Calculations on Pu2YF11 [Ibam] with r2SCAN+U yield a magnetization M of 0.00 μ_B/atom.
With r2SCAN+U, we obtain for PuBiSr2O6 [C2/m] a magnetization M of 0.00 μ_B/atom.
With r²SCAN, we obtain for PuNpNa2N4 [P2/m] a magnetization M of 0.62 μ_B/atom.
With r²SCAN, we obtain for Ti6IrZn [Amm2] a magnetization M of 0.00 μ_B/atom.
Calculations on Ga2FeMg6 [P-62m] with r²SCAN yield a magnetization M of 0.00 μ_B/atom.
With r2SCAN+U+rVV10, we obtain for MoTlNaBr6 [P-31c] a magnetization M of 0.00 μ_B/atom.
With r²SCAN, we obtain for TcBiBa2O6 [I4/m] a magnetization M of 0.00 μ_B/atom.
With r²SCAN, we obtain for Ni5Pt4 [I4/mmm] a magnetization M of 0.63 μ_B/atom.
Calculations on Ba2B12H12 [Fm-3] with r²SCAN yield a magnetization M of 0.03 μ_B/atom.
With r²SCAN, we obtain for Ga2Zr6C [P2_1/c] a magnetization M of 0.12 μ_B/atom.
With r²SCAN, we obtain for AuRh4Sr2Sb3 [P-4m2] a magnetization M of 0.00 μ_B/atom.
Calculations on PtCuAgF6 [P4_2nm] with r2SCAN+U yield a magnetization M of 0.00 μ_B/atom.
Calculations on AgYbS2 [I4_1/amd] with r²SCAN yield a magnetization M of 0.17 μ_B/atom.
With r²SCAN, we obtain for Co4V3B7 [Cmcm] a magnetization M of 0.23 μ_B/atom.
With r²SCAN, we obtain for SnNiZr4 [P4/mcc] a magnetization M of 0.02 μ_B/atom.
Calculations on Ba2PuO10P2 [C2/m] with r²SCAN yield a magnetization M of 0.13 μ_B/atom.
Calculations on URb2I5Cl [I4mm] with r2SCAN+U yield a magnetization M of 0.00 μ_B/atom.
Calculations on CuY2BaO5 [Pnma] with r²SCAN yield a magnetization M of 0.00 μ_B/atom.
Calculations on bobjonesite (VO(SO4)·3H2O) with r2SCAN+U+rVV10 yield a magnetization M of 0.06 μ_B/atom.
With r²SCAN, we obtain for CoGd2Si2 [C2/m] a magnetization M of 2.79 μ_B/atom.
Calculations on RbAgNpBr6 [P-31c] with r2SCAN+U yield a magnetization M of 0.33 μ_B/atom.
With r²SCAN, we obtain for RhCo2Zr5 [I4/mcm] a magnetization M of 0.00 μ_B/atom.
With r2SCAN+U, we obtain for Ti4RbO8 [Cm] a magnetization M of 0.00 μ_B/atom.
With r²SCAN, we obtain for SnAg2KF8 [P2/m] a magnetization M of 0.00 μ_B/atom.
Calculations on HfCe3Tl3S8 [R-3m] with r2SCAN+rVV10 yield a magnetization M of 0.00 μ_B/atom.
With r²SCAN, we obtain for PuCe2N2Se2 [C2/m] a magnetization M of 0.86 μ_B/atom.
With r²SCAN, we obtain for Ag2Mg3As3O12 [C2/c] a magnetization M of 0.00 μ_B/atom.
Calculations on TlNiAsBr6 [P312] with r2SCAN+U+rVV10 yield a magnetization M of 0.00 μ_B/atom.
Calculations on Pt12Pd3Cr [P4/mmm] with r²SCAN yield a magnetization M of 0.00 μ_B/atom.
Calculations on CaBa2F8 [Cm] with r²SCAN yield a magnetization M of 0.18 μ_B/atom.
Calculations on Mg2TiFeRh4 [P4/mmm] with r²SCAN yield a magnetization M of 0.53 μ_B/atom.
With r²SCAN, we obtain for ScSe [P-6m2] a magnetization M of 0.44 μ_B/atom.